Simulation summary

Calculations on ordered K₀.₇₅Li₀.₂₅Si (P2₁/c, #14) with HSE06 hybrid DFT yield a calculated band-gap energy of 2.0 eV. With r2SCAN with the gap of HSE06, with independent particles, we obtain for zircon-type NbBO₄ a maximum principal long-wavelength index of refraction of 2.28 and a single-oscillator energy E_0 of 8.7 eV. Calculations on Cr₃O₄ (I4₁/amd, #141) with r2SCAN+U yield a mean atomic volume of 10 Å³ per atom. Calculations on NF3 (R3c) with r2SCAN+rVV10, harmonic yield a minimum optical phonon frequency at q = 0 (r2SCAN, imaginary given as negative) of -12 1/cm, a highest Γ-point phonon frequency without LO-TO splitting (r2SCAN) of 1053 1/cm, a r2SCAN minimum phonon frequency ω_min over cell-doubling modes (< 0 if imaginary) of -14 1/cm and a maximum phonon wavenumber at the r2SCAN level of 1061 1/cm.